Simulation summary

compound & case & method & remark & result \\
\hline
unsupported 5-cation-layer (111) slab cleaved from ferroelectric o-ZrO₂ (Pca21) & polarized along c, with F⁻ adsorbates on the positive surface and fluorine substituted for oxygen on the negative, each at a coverage of 1 per 46 Å² & r2SCAN+rVV10 & not checked against measurements & average Bader charge on the cations of cation plane 1, counting from the surface with positive polarization charge 2.67 e; average Bader charge on the cations of cation plane 2, counting from the surface with positive polarization charge 2.68 e; average Bader charge on the cations of cation plane 3, counting from the surface with positive polarization charge 2.68 e; average Bader charge on the cations of cation plane 4, counting from the surface with positive polarization charge 2.68 e; average Bader charge on the cations of cation plane 5, counting from the surface with positive polarization charge 2.67 e \\
vacuum-separated Hf₀.₅Zr₀.₅O₂ (100) slab containing 4 cation planes and constructed from the nonpolar orthorhombic structure (space group Pbcn) & indices based on a 4.9 × 5.7 × 5.2 Å unit cell, layered Hf/Zr ordering, bare surfaces & r2SCAN+rVV10 & not checked against measurements & average Bader charge on the cations of cation plane 1, counting inwards from the surface (mean of the two sides) 2.56 e; average Bader charge on the cations of cation plane 2, counting inwards from the surface (mean of the two sides) 2.68 e \\
unsupported 8-cation-layer (011) slab cleaved from ferroelectric o-HfO₂ (Pca21) & polar c axis, coverage of 5 H₂O per 37 Å² on each face & r2SCAN+rVV10 & not checked against measurements & average Bader charge on the cations of cation plane 1, counting from the surface with positive polarization charge 2.66 e; average Bader charge on the cations of cation plane 2, counting from the surface with positive polarization charge 2.67 e; average Bader charge on the cations of cation plane 3, counting from the surface with positive polarization charge 2.66 e; average Bader charge on the cations of cation plane 4, counting from the surface with positive polarization charge 2.66 e; average Bader charge on the cations of cation plane 5, counting from the surface with positive polarization charge 2.66 e; average Bader charge on the cations of cation plane 6, counting from the surface with positive polarization charge 2.66 e \\
suspended 6-cation-layer-thick TiO₂ membrane cut parallel to the (112) plane of anatase (I41/amd) & HF coverage of 1 per 29 Å² on each side & r2SCAN+rVV10 & not checked against measurements & average Bader charge on the cations of cation plane 1, counting inwards from the surface (mean of the two sides) 2.32 e; average Bader charge on the cations of cation plane 2, counting inwards from the surface (mean of the two sides) 2.35 e; average Bader charge on the cations of cation plane 3, counting inwards from the surface (mean of the two sides) 2.36 e \\
free-standing α-Al₂O₃ in the corundum structure (R3̄c, (112̄0) slab, thickness = 8 cation layers) & pristine surface, indexed using lattice parameters 4.8, 4.8 and 13.0 Å & r2SCAN+rVV10 & not checked against measurements & average Bader charge on the cations of cation plane 1, counting inwards from the surface (mean of the two sides) 2.50 e; average Bader charge on the cations of cation plane 2, counting inwards from the surface (mean of the two sides) 2.52 e; average Bader charge on the cations of cation plane 3, counting inwards from the surface (mean of the two sides) 2.52 e; average Bader charge on the cations of cation plane 4, counting inwards from the surface (mean of the two sides) 2.52 e \\
a free-standing (10-10) film of 3 cation layers cut from wurtzite (P63mc) ZnO & bare & r2SCAN+rVV10 & not checked against measurements & average Bader charge on the cations of cation plane 1, counting inwards from the surface (mean of the two sides) 1.24 e; average Bader charge on the cations of cation plane 2, counting inwards from the surface (mean of the two sides) 1.25 e \\
5-cation-layer CeO₂(111) slab (fluorite, Fm-3m) in vacuum & H₂O coverage of 1 per 51 Å² on each side & r2SCAN+rVV10 & not checked against measurements & average Bader charge on the cations of cation plane 1, counting inwards from the surface (mean of the two sides) 2.37 e; average Bader charge on the cations of cation plane 2, counting inwards from the surface (mean of the two sides) 2.39 e; average Bader charge on the cations of cation plane 3, counting inwards from the surface (mean of the two sides) 2.39 e \\